Relaxed structures from a DFT study of As on Ga's site near the interface of HfO2 on GaAs(110)

They can include metastable forms and reference structures, such as a clean host or a free molecule. Learned potentials proposed many of the starting structures, and made any amorphous part.

A periodic cell (As97Ga95H8Hf78O156), relaxed in HSE06:
434
Lattice="11.3358 12.0234 0 -11.3358 12.0234 0 -0.0142 0.5917 27.5038" pbc="T T T"
Ga -3.123 14.292 0.105
Ga 8.22 14.297 0.106
As -10.089 12.129 0.303
As 1.241 12.123 0.3
As -4.431 16.394 0.281
As 6.903 16.396 0.282
As 1.318 4.04 0.432
Ga -8.511 14.072 0.433
Ga 2.819 14.062 0.426
As 1.32 16.061 0.432
Ga -2.641 10.371 0.474
Ga 8.7 10.373 0.475
Ga -2.828 6.163 0.633
As 7.341 8.316 0.648
Ga -8.678 10.153 0.571
Ga 2.658 10.151 0.571
Ga -2.827 18.185 0.629
As 1.288 8.076 0.716
As -4 8.316 0.652
As 1.289 20.102 0.719
Ga 2.626 6.025 0.795
Ga 2.624 18.048 0.795
As -1.521 2.178 2.194
Ga -5.497 12.218 2.191
Ga 5.862 12.219 2.182
As -1.523 14.202 2.192
As 4.334 10.256 2.348
Ga 0.019 0.23 2.404
As -7.027 10.246 2.369
Ga 0.015 12.256 2.4
As -7.045 14.148 2.413
As 4.285 14.131 2.402
Ga -5.671 16.194 2.405
Ga 5.637 16.182 2.39
Ga -0.029 4.087 2.462
As 4.328 6.205 2.493
Ga -5.64 8.242 2.502
Ga 5.704 8.24 2.5
Ga -0.027 16.11 2.46
As 4.318 18.231 2.496
As -1.386 6.139 2.574
As -1.378 10.253 2.554
As -1.382 18.163 2.563
As -1.375 22.274 2.554
Ga -0.087 8.203 2.703
Ga -0.082 20.224 2.703
As -4.27 12.206 4.343
As 7.08 12.194 4.343
Ga -2.819 14.184 4.303
Ga 8.514 14.178 4.301
As 1.459 4.161 4.414
Ga -8.465 10.246 4.401
Ga 2.915 10.288 4.381
As -9.904 12.241 4.428
As 1.434 12.249 4.421
Ga -8.419 14.191 4.447
Ga 2.922 14.194 4.442
As 7.041 16.145 4.398
As -4.257 16.174 4.418
As 1.466 16.185 4.408
Ga -2.912 6.119 4.483
Ga 2.877 6.178 4.483
As -4.236 8.193 4.497
As 1.558 8.246 4.476
As 7.107 8.198 4.495
Ga -2.86 10.23 4.487
Ga 8.498 10.222 4.505
Ga -2.862 18.179 4.506
Ga 2.861 18.215 4.484
As 1.473 20.238 4.554
As -1.412 2.153 6.338
As -1.406 14.227 6.338
Ga 0.012 4.142 6.399
As -7.083 10.213 6.431
As 4.269 10.218 6.428
Ga -5.648 12.201 6.374
Ga 5.702 12.205 6.375
Ga -5.647 16.193 6.449
Ga 0.032 16.214 6.398
Ga 5.679 16.191 6.447
Ga 0.02 0.172 6.454
As -1.524 6.043 6.462
As 4.288 6.187 6.489
Ga -5.666 8.208 6.479
As 0.021 8.178 6.533
Ga 5.681 8.209 6.479
As -1.44 10.297 6.484
Ga 0.036 12.25 6.453
As -7.063 14.197 6.478
As 4.271 14.191 6.476
As -1.399 18.211 6.466
As 4.279 18.209 6.486
Ga 0.021 20.216 6.531
As -1.391 22.214 6.489
As 1.455 4.198 8.381
As -4.227 12.192 8.371
As 7.121 12.188 8.373
Ga -2.817 14.208 8.356
Ga 8.517 14.207 8.359
As 1.462 16.219 8.385
Ga -2.865 6.159 8.485
Ga 2.893 6.181 8.512
As -4.242 8.203 8.476
As 7.099 8.207 8.477
Ga -8.499 10.218 8.45
Ga -2.803 10.193 8.521
Ga 8.548 10.19 8.507
Ga 2.88 10.255 8.462
As -9.927 12.209 8.492
As 1.412 12.214 8.496
Ga -8.493 14.196 8.476
Ga 2.848 14.196 8.479
As -4.241 16.205 8.456
As 7.061 16.183 8.472
Ga -2.823 18.213 8.465
Ga 2.872 18.219 8.503
As 1.45 20.212 8.515
As 1.544 8.214 8.612
As -1.354 2.214 10.336
Ga -5.666 12.2 10.348
As -1.355 14.233 10.335
Ga 0.068 4.208 10.372
Ga 5.696 12.205 10.362
Ga 0.068 16.229 10.372
As -1.403 6.18 10.451
As 4.278 6.206 10.539
Ga -5.688 8.241 10.46
Ga 5.654 8.241 10.462
As -7.136 10.225 10.475
As -1.335 10.167 10.515
As 4.225 10.239 10.491
As -7.1 14.187 10.49
As 4.23 14.173 10.5
Ga -5.695 16.198 10.453
Ga 5.611 16.191 10.461
As -1.401 18.203 10.457
As 4.262 18.237 10.531
Ga 0.058 20.171 10.535
As -1.335 22.19 10.514
Ga 0.025 24.238 10.548
Ga 0.057 8.149 10.556
Ga 0.025 12.215 10.552
As -4.05 12.19 12.205
As 7.302 12.199 12.218
As 1.528 4.178 12.336
Ga -2.832 14.304 12.255
Ga 8.507 14.318 12.259
As 1.528 16.198 12.336
Ga -2.948 6.22 12.361
As -4.298 16.218 12.448
As 7.029 16.225 12.446
Ga -2.946 18.241 12.363
As -4.309 8.236 12.46
As 7.033 8.236 12.462
Ga -2.763 10.125 12.504
Ga 8.579 10.126 12.504
Ga -8.598 10.214 12.5
Ga 2.742 10.214 12.502
As 1.459 8.118 12.59
As -9.971 12.237 12.646
Ga -8.428 14.159 12.59
Ga 2.903 14.152 12.597
As 1.456 20.143 12.575
Ga 2.978 6.147 12.662
As 1.361 12.231 12.652
Ga 2.973 18.173 12.658
Ga -5.652 12.106 13.933
Ga 5.687 12.108 13.935
As -1.309 2.352 14.209
Ga -0.003 4.511 14.158
As -1.314 14.368 14.206
Ga -0.005 16.528 14.156
As -1.664 6.25 14.411
Ga -0.151 8.203 14.435
As -7.173 10.239 14.411
As 4.168 10.24 14.412
As -1.661 18.271 14.411
Ga -0.153 20.226 14.425
Ga -5.687 8.252 14.514
Ga 5.654 8.253 14.515
Ga -5.637 16.186 14.534
Ga 5.695 16.189 14.535
Ga -0.214 12.233 14.636
Ga 11.128 12.239 14.632
As -6.985 14.088 14.565
As 4.351 14.087 14.567
As -1.544 10.199 14.686
As -1.536 22.225 14.684
As 4.306 6.188 14.76
As 4.298 18.213 14.758
H -2.365 14.429 15.294
H 8.976 14.433 15.298
O 1.158 5.069 15.44
O 1.155 17.082 15.441
O -4.86 11.694 15.605
O 6.477 11.694 15.607
H -4.731 8.473 15.734
H 6.61 8.474 15.734
O -4.317 16.155 15.968
O 7.016 16.157 15.969
O 0.401 8.031 16.329
O 0.403 20.052 16.319
O 0.081 0.741 16.516
O 0.08 12.763 16.518
Hf -6.968 11.95 16.618
Hf 4.369 11.95 16.619
Hf -3.012 5.622 16.738
Hf -3.009 17.645 16.738
Hf 1.568 6.27 16.834
Hf 1.569 18.291 16.829
O -2.679 7.901 17.217
O -2.676 19.924 17.215
O -2.28 3.826 17.314
Hf -1.104 9.076 17.336
O -2.277 15.849 17.312
Hf -1.101 21.098 17.333
O -4.806 6.309 17.439
Hf -4.11 11.621 17.39
Hf 7.227 11.62 17.392
O -4.803 18.331 17.439
O -8.602 10.777 17.483
O 2.735 10.777 17.484
O -8.257 13.237 17.468
O -5.479 13.229 17.474
O 3.078 13.236 17.469
O 5.857 13.229 17.475
Hf -0.949 2.343 17.648
O 3.238 7.504 17.636
Hf -0.948 14.365 17.648
Hf -4.413 14.899 17.63
Hf 6.923 14.9 17.631
O 3.237 19.527 17.636
O 2.893 4.933 17.713
O -2.805 13.344 17.701
O 8.531 13.343 17.701
O 2.893 16.956 17.711
O -5.969 10.528 17.775
O 5.368 10.529 17.776
O -2.364 10.667 17.818
O 8.973 10.665 17.817
O -6.243 15.819 17.865
O 5.092 15.819 17.867
Hf 4.638 5.954 18.012
Hf 4.636 17.978 18.014
O 0.241 5.56 18.062
Hf -10.038 12.216 18.062
Hf 1.298 12.216 18.063
O 0.244 17.586 18.061
O 1.079 2.479 18.209
O 1.079 14.502 18.21
Hf -8.129 15.062 18.388
Hf 3.207 15.062 18.389
Hf -7.635 9.315 18.476
Hf 3.701 9.315 18.477
O -2.617 5.963 18.741
O 0.056 10.44 18.678
O -2.615 17.986 18.74
O 0.057 22.463 18.677
Hf -3.915 7.577 18.928
Hf -3.913 19.6 18.927
O -0.519 0.954 19.132
O -0.709 7.958 19.062
O -0.52 12.978 19.134
O -0.707 19.981 19.061
O -6.06 7.763 19.233
O 5.277 7.763 19.232
O -4.081 11.799 19.494
O 7.257 11.798 19.495
Hf -0.79 5.949 19.648
Hf -2.009 11.716 19.598
Hf 9.329 11.715 19.597
Hf -0.788 17.972 19.647
O -0.919 3.476 19.678
O -4.181 15.254 19.666
O 7.154 15.253 19.667
O -0.918 15.5 19.678
O 2.151 9.093 19.865
O -3.663 9.282 19.88
O 7.674 9.281 19.88
O 2.151 21.116 19.866
O -9.401 12.718 19.988
O 1.935 12.718 19.988
O -6.998 14.18 20.048
O 4.338 14.18 20.049
O -6.427 17.265 19.989
O 4.908 17.265 19.99
O 2.249 3.764 20.053
O 2.249 15.787 20.053
O -7.128 10.369 20.218
O 4.208 10.369 20.218
Hf 0.719 2.425 20.436
Hf 0.16 9.176 20.375
Hf 0.719 14.448 20.437
Hf 0.16 21.199 20.375
Hf -5.059 10.489 20.652
Hf 6.278 10.489 20.652
O -4.09 6.826 20.827
O -4.089 18.849 20.826
Hf -2.56 3.404 20.932
Hf -2.56 15.428 20.932
O -2.399 13.287 20.976
O 8.939 13.287 20.976
Hf -5.811 15.489 20.973
Hf 5.525 15.489 20.974
O 0.667 6.384 21.051
O -1.216 10.614 21.085
O 0.667 18.408 21.052
O -1.216 22.637 21.085
O -1.936 5.296 21.23
Hf -7.845 12.625 21.246
Hf 3.491 12.625 21.246
O -1.936 17.32 21.23
Hf 5.258 6.815 21.254
Hf 5.258 18.839 21.256
O 3.288 7.076 21.452
O 3.287 19.099 21.453
Hf 2.267 5.17 21.567
O -5.915 12.113 21.616
O 5.421 12.113 21.616
Hf 2.267 17.193 21.568
O -1.282 8.057 21.683
Hf -8.217 9.172 21.743
Hf 3.12 9.171 21.742
O -1.282 20.081 21.683
O -6.053 8.836 21.883
O 5.284 8.835 21.882
O 0.162 1.294 22.086
O 0.901 3.698 22.118
O 0.161 13.318 22.086
O 0.9 15.721 22.118
O -4.121 16.36 22.119
O 7.215 16.36 22.12
O 1.138 8.924 22.23
O 1.138 20.948 22.23
O -3.812 10.853 22.345
O 7.525 10.853 22.345
O -7.231 16.301 22.251
O 4.104 16.301 22.252
Hf -3.167 6.264 22.583
O -8.282 11.069 22.563
O 3.054 11.068 22.562
O -8.444 13.894 22.596
O 2.891 13.894 22.596
Hf -3.166 18.288 22.582
Hf -2.143 9.583 22.741
O -5.409 14.345 22.716
O 5.926 14.344 22.717
Hf -2.142 21.606 22.742
O -2.022 2.995 22.856
Hf -1.668 12.929 22.869
Hf 9.668 12.929 22.869
O -2.023 15.019 22.856
Hf 0.195 7.253 23.06
Hf 0.195 19.276 23.061
O -5.464 6.515 23.179
O -5.464 18.538 23.178
O -3.595 8.271 23.335
O -3.594 20.295 23.335
O 1.777 5.902 23.383
Hf -5.08 12.276 23.407
Hf 6.256 12.276 23.408
O 1.776 17.925 23.384
O -1.354 6.065 23.62
O -1.354 18.088 23.621
Hf 0.953 2.413 23.745
Hf 0.953 14.436 23.745
O -1.312 11.15 23.798
O -1.31 23.173 23.799
Hf -5.533 8.654 23.913
Hf 5.803 8.654 23.913
O -7.807 8.848 23.949
O 3.529 8.848 23.948
O -3.427 13.165 24.044
O 7.909 13.166 24.044
Hf -7.114 15.064 23.969
Hf 4.222 15.064 23.97
Hf -3.742 15.209 24.011
Hf 7.595 15.209 24.012
O -1.084 8.606 24.18
O -1.084 20.63 24.181
O -5.798 10.607 24.305
O 5.537 10.607 24.305
O -3.528 5.324 24.48
O -6.746 12.976 24.488
O 4.589 12.976 24.489
O -3.528 17.346 24.479
O -0.617 1.448 24.611
Hf -7.919 11.376 24.556
Hf 3.416 11.376 24.555
O -0.617 13.471 24.611
O -9.617 12.433 24.67
O 1.718 12.434 24.67
O 2.421 3.222 24.838
O 4.004 5.042 24.79
O 2.421 15.246 24.837
O 4.004 17.065 24.792
O 0.181 4.235 24.896
O 0.18 16.258 24.897
O -5.418 15.564 25.017
O 5.919 15.563 25.017
O 0.877 7.282 25.165
Hf -5.522 17.708 25.192
Hf 5.814 17.708 25.194
O 0.879 19.307 25.167
Hf 2.027 5.254 25.287
O 0.952 9.874 25.335
Hf 2.027 17.278 25.287
O 0.954 21.897 25.337
Hf -1.522 5.096 25.376
Hf -0.034 11.67 25.397
Hf -1.523 17.116 25.376
Hf -0.032 23.694 25.398
O -5.646 7.624 25.559
O 5.69 7.623 25.559
Hf 2.541 8.54 25.671
Hf 2.543 20.565 25.673
O -2.519 3.382 25.785
O -2.522 15.401 25.785
Hf -0.607 8.576 26.083
Hf -0.606 20.599 26.084
O -7.925 10.316 26.313
O 3.409 10.315 26.311
O 3.104 6.772 26.42
O 3.104 18.795 26.42
O -1.601 6.787 26.57
O -1.331 10.431 26.598
O -1.599 18.808 26.567
O -1.327 22.455 26.598
H -7.457 14.64 26.788
H 3.873 14.63 26.782
H -4.91 8.852 26.958
H 6.428 8.853 26.955
As -4.3 12.729 27.5
As 7.049 12.734 27.491

A periodic cell (As97Ga95H8Hf78O156, charge -1, net moment 1 μB), relaxed in HSE06:
434
Lattice="11.3358 12.0234 0 -11.3358 12.0234 0 -0.0142 0.5917 27.5038" pbc="T T T"
Ga -3.122 14.294 0.114
Ga 8.22 14.296 0.116
As -10.092 12.132 0.301
As 1.24 12.119 0.303
As -4.434 16.397 0.284
As 6.91 16.402 0.284
As 1.306 4.052 0.427
Ga -8.52 14.086 0.428
Ga 2.819 14.056 0.425
As 1.319 16.061 0.43
Ga -2.631 10.373 0.486
Ga 8.698 10.376 0.477
Ga -2.82 6.172 0.638
As -4.002 8.321 0.649
As 7.344 8.319 0.646
Ga 2.665 10.148 0.574
Ga -8.679 10.158 0.573
Ga -2.829 18.188 0.63
As 1.283 8.082 0.724
As 1.289 20.103 0.718
Ga 2.626 6.035 0.794
Ga 2.623 18.047 0.797
As -1.519 2.182 2.193
Ga -5.503 12.227 2.185
Ga 5.845 12.206 2.188
As -1.522 14.198 2.19
Ga 0.016 0.233 2.404
As -7.029 10.248 2.369
As 4.315 10.247 2.364
Ga 0.012 12.245 2.41
As 4.288 14.134 2.399
As -7.051 14.154 2.404
Ga -5.687 16.208 2.41
Ga 5.642 16.183 2.395
Ga -0.036 4.1 2.471
As 4.312 6.214 2.501
Ga -5.639 8.243 2.502
Ga 5.692 8.241 2.489
As -1.351 10.224 2.543
Ga -0.03 16.107 2.462
As 4.318 18.231 2.497
As -1.359 6.172 2.556
As -1.384 18.162 2.564
As -1.376 22.276 2.554
Ga -0.086 20.225 2.704
Ga 0.017 8.206 2.812
As -4.279 12.21 4.332
As 7.079 12.197 4.341
Ga -2.823 14.184 4.299
Ga 8.513 14.182 4.3
As 1.488 4.19 4.389
Ga -2.894 6.137 4.448
Ga 2.825 10.135 4.368
Ga -2.861 10.239 4.448
Ga -8.468 10.25 4.401
As -9.904 12.247 4.426
As 1.46 12.216 4.405
Ga -8.425 14.207 4.437
Ga 2.917 14.172 4.434
As -4.26 16.174 4.414
As 1.466 16.175 4.406
As 7.052 16.158 4.401
Ga 2.804 6.31 4.466
As -4.237 8.199 4.494
As 7.095 8.199 4.491
Ga 8.489 10.219 4.502
Ga -2.871 18.184 4.503
Ga 2.857 18.208 4.484
As 1.472 20.237 4.552
As 1.365 8.236 4.796
As -1.41 2.165 6.336
As -1.408 14.223 6.334
Ga 0.054 4.136 6.368
As -1.508 6.014 6.431
As -7.083 10.214 6.428
As 4.255 10.214 6.393
As -1.478 10.356 6.448
Ga -5.651 12.208 6.372
Ga 5.688 12.191 6.364
Ga 0.054 12.253 6.419
Ga -5.657 16.203 6.439
Ga 0.024 16.212 6.394
Ga 5.68 16.186 6.448
Ga 0.014 0.176 6.45
As 4.277 6.186 6.453
Ga -5.666 8.207 6.481
Ga 5.664 8.208 6.48
As -7.068 14.201 6.469
As 4.27 14.188 6.468
As -1.403 18.213 6.463
As 4.279 18.206 6.483
Ga 0.017 20.217 6.528
As -1.395 22.216 6.486
As -0.618 8.182 7.363
Ga -2.828 14.206 8.35
As 1.455 4.195 8.379
Ga -8.499 10.217 8.447
Ga 2.877 10.242 8.426
As -4.255 12.207 8.384
As 7.114 12.185 8.364
Ga 8.508 14.207 8.353
As -4.247 16.207 8.449
As 1.459 16.213 8.38
Ga -2.852 6.153 8.463
Ga 2.908 6.17 8.484
As -4.236 8.205 8.467
As 7.095 8.206 8.473
Ga -2.807 10.214 8.495
Ga 8.541 10.189 8.502
As -9.928 12.208 8.488
As 1.406 12.204 8.484
Ga -8.495 14.197 8.47
Ga 2.842 14.184 8.469
As 7.052 16.179 8.477
Ga -2.829 18.213 8.462
Ga 2.87 18.213 8.498
As 1.449 20.21 8.511
As 1.563 8.192 8.616
As -1.357 2.212 10.331
As -1.358 14.228 10.328
Ga 0.06 4.211 10.369
As -1.397 6.186 10.447
Ga -5.686 8.238 10.445
Ga -5.684 12.211 10.353
Ga 5.686 12.194 10.351
Ga 0.065 16.223 10.367
As 4.272 6.203 10.535
Ga 5.646 8.238 10.456
As -7.138 10.223 10.474
As -1.331 10.155 10.501
As 4.209 10.23 10.476
Ga 0.018 12.203 10.543
As -7.112 14.195 10.495
As 4.222 14.165 10.496
Ga -5.697 16.2 10.45
Ga 5.603 16.182 10.459
As -1.402 18.199 10.453
As 4.26 18.234 10.528
Ga 0.056 20.169 10.53
As -1.337 22.188 10.51
Ga 0.022 24.237 10.543
Ga 0.094 8.146 10.565
As -4.053 12.185 12.202
As 7.297 12.195 12.209
Ga -2.832 14.298 12.249
As 1.521 4.181 12.338
Ga 8.503 14.314 12.252
As 1.525 16.194 12.334
Ga -2.943 6.215 12.352
As -4.296 16.213 12.446
As 7.026 16.222 12.444
Ga -2.948 18.239 12.359
As -4.307 8.233 12.451
As 7.028 8.234 12.459
Ga -2.755 10.122 12.488
Ga 8.575 10.123 12.499
Ga -8.598 10.212 12.497
Ga 2.742 10.209 12.501
As 1.463 8.116 12.624
As -9.973 12.236 12.645
As 1.358 12.225 12.648
Ga 2.899 14.144 12.592
Ga -8.436 14.165 12.593
As 1.454 20.141 12.572
Ga 2.978 6.147 12.665
Ga 2.971 18.169 12.652
Ga -5.651 12.102 13.931
Ga 5.691 12.107 13.932
As -1.315 2.349 14.207
Ga -0.009 4.513 14.159
As -1.314 14.363 14.205
Ga -0.007 16.523 14.154
As -1.671 6.252 14.414
Ga -0.153 8.203 14.448
As -7.173 10.236 14.41
As 4.172 10.241 14.411
As -1.662 18.269 14.409
Ga -0.154 20.224 14.422
Ga -5.683 8.249 14.505
Ga 5.655 8.251 14.516
Ga -5.633 16.182 14.532
Ga 5.694 16.186 14.531
Ga -0.213 12.227 14.633
Ga 11.126 12.238 14.629
As -6.984 14.085 14.564
As 4.351 14.084 14.564
As -1.552 10.197 14.69
As -1.537 22.223 14.684
As 4.311 6.181 14.765
As 4.296 18.211 14.756
H -2.364 14.425 15.294
H 8.97 14.424 15.296
O 1.15 5.062 15.449
O 1.15 17.076 15.444
O -4.862 11.694 15.608
O 6.486 11.698 15.605
H -4.731 8.468 15.728
H 6.61 8.474 15.737
O -4.313 16.152 15.97
O 7.014 16.155 15.971
O 0.399 8.028 16.343
O 0.404 20.049 16.319
O 0.082 0.74 16.516
O 0.081 12.761 16.52
Hf -6.967 11.949 16.615
Hf 4.369 11.951 16.615
Hf -3.014 5.619 16.736
Hf -3.006 17.643 16.736
Hf 1.568 6.268 16.836
Hf 1.571 18.289 16.826
O -2.683 7.905 17.221
O -2.674 19.924 17.216
O -2.28 3.823 17.312
Hf -1.106 9.078 17.338
O -2.27 15.85 17.312
Hf -1.099 21.098 17.331
O -4.806 6.309 17.44
Hf -4.11 11.62 17.392
Hf 7.226 11.616 17.391
O -4.799 18.329 17.44
O -8.6 10.776 17.483
O 2.736 10.777 17.484
O -8.256 13.236 17.468
O -5.478 13.228 17.476
O 3.079 13.236 17.469
O 5.858 13.227 17.475
Hf -0.948 2.341 17.646
O 3.239 7.504 17.636
Hf -0.946 14.362 17.645
Hf -4.412 14.898 17.631
Hf 6.923 14.898 17.632
O 3.238 19.526 17.638
O 2.894 4.933 17.715
O -2.806 13.345 17.701
O 8.533 13.341 17.707
O 2.895 16.954 17.71
O -5.968 10.528 17.775
O 5.368 10.527 17.77
O -2.362 10.671 17.824
O 8.973 10.663 17.819
O -6.243 15.817 17.864
O 5.094 15.817 17.869
Hf 4.639 5.954 18.008
Hf 4.637 17.978 18.015
O 0.247 5.561 18.071
Hf -10.037 12.216 18.061
Hf 1.299 12.214 18.064
O 0.25 17.589 18.065
O 1.08 2.48 18.209
O 1.08 14.503 18.21
Hf -8.128 15.061 18.389
Hf 3.208 15.061 18.39
Hf -7.633 9.315 18.477
Hf 3.703 9.315 18.476
O -2.617 5.961 18.739
O 0.06 10.44 18.68
O -2.612 17.985 18.74
O 0.06 22.462 18.674
Hf -3.915 7.575 18.928
Hf -3.912 19.598 18.927
O -0.517 0.953 19.132
O -0.715 7.96 19.067
O -0.52 12.978 19.135
O -0.706 19.982 19.062
O -6.06 7.762 19.234
O 5.278 7.762 19.229
O -4.082 11.8 19.497
O 7.254 11.797 19.495
Hf -2.009 11.719 19.603
Hf 9.327 11.718 19.596
Hf -0.787 17.973 19.649
O -0.919 3.474 19.679
Hf -0.791 5.953 19.651
O -4.179 15.255 19.667
O 7.155 15.253 19.669
O -0.917 15.502 19.681
O 2.152 9.094 19.866
O -3.665 9.282 19.878
O 7.673 9.28 19.879
O 2.152 21.117 19.866
O -9.399 12.718 19.987
O 1.936 12.719 19.988
O -6.996 14.18 20.048
O 4.34 14.181 20.049
O -6.422 17.265 19.986
O 4.911 17.265 19.991
O 2.251 3.763 20.055
O 2.251 15.788 20.054
O -7.126 10.367 20.219
O 4.212 10.367 20.217
Hf 0.719 2.425 20.436
Hf 0.161 9.176 20.378
Hf 0.72 14.45 20.437
Hf 0.16 21.2 20.375
Hf -5.057 10.488 20.656
Hf 6.28 10.488 20.656
O -4.088 6.827 20.829
O -4.088 18.849 20.827
Hf -2.559 3.405 20.934
Hf -2.559 15.431 20.934
O -2.398 13.289 20.979
O 8.938 13.287 20.976
Hf -5.809 15.49 20.974
Hf 5.526 15.489 20.977
O 0.668 6.388 21.051
O -1.216 10.614 21.086
O 0.668 18.408 21.054
O -1.215 22.639 21.083
O -1.935 5.297 21.232
Hf -7.844 12.627 21.248
Hf 3.493 12.626 21.247
O -1.936 17.323 21.231
Hf 5.259 6.812 21.255
Hf 5.26 18.837 21.259
O 3.289 7.075 21.45
O 3.289 19.099 21.453
Hf 2.264 5.172 21.568
O -5.915 12.113 21.618
O 5.422 12.113 21.618
Hf 2.268 17.193 21.57
O -1.282 8.058 21.688
Hf -8.215 9.172 21.744
Hf 3.121 9.171 21.745
O -1.28 20.083 21.683
O -6.051 8.835 21.885
O 5.285 8.834 21.882
O 0.162 1.296 22.085
O 0.897 3.7 22.115
O 0.162 13.319 22.085
O 0.902 15.722 22.118
O -4.12 16.361 22.12
O 7.218 16.361 22.122
O 1.14 8.925 22.23
O -7.23 16.304 22.249
O 1.139 20.948 22.23
O -3.811 10.853 22.347
O 7.528 10.857 22.344
O 4.106 16.304 22.254
Hf -3.165 6.266 22.587
O -8.283 11.069 22.562
O 3.053 11.069 22.56
O -8.445 13.898 22.593
O 2.894 13.896 22.594
Hf -3.168 18.29 22.585
Hf -2.139 9.583 22.749
O -5.41 14.345 22.715
O 5.927 14.345 22.717
Hf -2.141 21.607 22.743
O -2.02 2.995 22.855
Hf -1.666 12.931 22.873
Hf 9.669 12.927 22.868
O -2.021 15.022 22.857
Hf 0.197 7.257 23.068
Hf 0.196 19.277 23.064
O -5.461 6.515 23.181
O -5.463 18.538 23.178
O -3.593 8.273 23.341
O -3.595 20.298 23.334
O 1.777 5.902 23.383
Hf -5.08 12.277 23.409
Hf 6.257 12.278 23.41
O 1.779 17.927 23.385
O -1.352 6.066 23.623
O -1.354 18.09 23.622
Hf 0.95 2.419 23.745
Hf 0.955 14.436 23.746
O -1.31 11.153 23.799
O -1.308 23.174 23.797
Hf -5.533 8.653 23.917
Hf 5.799 8.652 23.915
O -7.808 8.849 23.95
O 3.529 8.849 23.951
O -3.427 13.167 24.044
O 7.911 13.166 24.043
Hf -7.113 15.066 23.968
Hf 4.225 15.065 23.973
Hf -3.739 15.21 24.016
Hf 7.601 15.21 24.018
O -1.077 8.609 24.184
O -1.083 20.63 24.182
O -5.799 10.608 24.305
O 5.539 10.607 24.302
O -3.526 5.326 24.483
O -6.748 12.977 24.487
O 4.59 12.976 24.488
O -3.529 17.349 24.481
O -0.618 1.449 24.61
Hf -7.921 11.378 24.556
Hf 3.415 11.376 24.555
O -0.616 13.474 24.612
O -9.617 12.437 24.669
O 1.72 12.439 24.664
O 2.421 3.224 24.834
O 4.007 5.04 24.789
O 2.422 15.249 24.835
O 4.008 17.065 24.798
O 0.181 4.234 24.891
O 0.182 16.259 24.895
O -5.417 15.562 25.017
O 5.923 15.563 25.018
O 0.881 7.285 25.167
Hf -5.522 17.707 25.201
Hf 5.818 17.707 25.203
O 0.879 19.31 25.166
Hf 2.03 5.257 25.29
O 0.957 9.879 25.335
Hf 2.029 17.279 25.291
O 0.954 21.9 25.335
Hf -1.518 5.097 25.381
Hf -0.029 11.672 25.403
Hf -1.521 17.117 25.379
Hf -0.03 23.697 25.401
O -5.65 7.623 25.56
O 5.693 7.623 25.56
Hf 2.543 8.544 25.686
Hf 2.543 20.567 25.676
O -2.518 3.382 25.786
O -2.522 15.404 25.786
Hf -0.603 8.58 26.095
Hf -0.607 20.602 26.086
O -7.925 10.319 26.312
O 3.418 10.32 26.307
O 3.111 6.769 26.413
O 3.104 18.797 26.42
O -1.601 6.793 26.564
O -1.33 10.435 26.591
O -1.597 18.81 26.566
O -1.325 22.458 26.596
H -7.465 14.648 26.782
H 3.873 14.633 26.778
H -4.915 8.865 26.958
H 6.436 8.86 26.952
As -4.294 12.728 27.5
As 7.044 12.734 27.496
